At the DFT-PBEsol level, At₂Cd in I-42d shows a ΔHf of -0.58 eV per atom.
At the LAK level, BCo₃Sn in Pm-3m (+1.5% [001]/[110] shear strain) shows a density of states within about 0.2 eV of the Fermi energy of 0.745 states/eV per atom, a ΔE vs. the undeformed cell of 0.484 meV atom⁻¹ and a shearing stress (τ) of 0.914 GPa.